DFT results

At the ωB97M-V/C-PCM//B3LYP-D4 level, the aqueous cleavage of the Si-C bond of Si(OH)3-CH(SiH3)2 (a cluster model of SiC or SiCO) by water (3 further explicit waters, in pure water, associative path) (remark: this method missed its lab check; the change with temperature is unreliable) shows a log10 k (Eyring, per bond, k in s⁻¹, 80 °C, pure water) of -13.1 and a log10 k (Eyring, per bond, k in s⁻¹, 160 °C, pure water) of -9.9. According to LAK on r2SCAN geometries, an In atom (bonded to 5 O; 2.59 Å from the defect) at interstitial H (charge +1; as a hydroxyl; nearest metals In at 2.6 Å, In at 2.6 Å, In at 2.6 Å, In at 3.1 Å and In at 3.5 Å) in amorphous In2O3 (a-In2O3) (remark: such values missed their lab check, which had only other elements; a learned potential made the glass) has a ¹¹⁵In NMR quadrupolar coupling parameter C_Q of 174 MHz. At the r²SCAN level, an In atom (neighbours O at 2.13, 2.14, 2.21, 2.23 and 2.30 Å; nearest metal Zn at 2.90 Å; 2.03 Å from the defect) with the most spin in its sphere at an O vacancy (charge +1; the missing O was bonded to 2 In, 1 Ga and 1 Zn; nearest metals Zn at 1.8 Å, In at 2.0 Å, Ga at 2.1 Å, In at 3.1 Å and Ga at 3.6 Å) in amorphous InGaZnO4 (cooled at 3 K/ps) (remark: a learned potential made the glass; it may ionize in a larger cell; this form is never the stable one in HSE06) shows a l = 0 component of the spin population in the atom's PAW augmentation sphere of 0.079 electrons, a p contribution to the atom's net spin in its projector augmented-wave (PAW) sphere of 0.064 electrons and a spin-up minus spin-down d occupation in the atom's PAW sphere of 0.009 electrons. At the r²SCAN level, an O atom (bonded to 2 In and 2 Zn; 3.97 Å from the defect) at an O vacancy (charge 0; the missing O was bonded to 2 In, 1 Ga and 1 Zn; nearest metals In at 1.9 Å, In at 2.2 Å, Ga at 2.4 Å, Zn at 3.0 Å and Zn at 3.4 Å) in a-In–Ga–Zn–O with cation ratio In:Ga:Zn = 2:1:3 (remark: not checked against measurements; a learned potential made the glass; includes a lasting rearrangement of the glass; with the core hole its sign may differ) shows an O 1s binding energy shift in the initial-state approximation, relative to the O mean in the pristine film of 0.23 eV and an initial-state ΔBE(O 1s) vs. the same atom without the defect of -0.08 eV.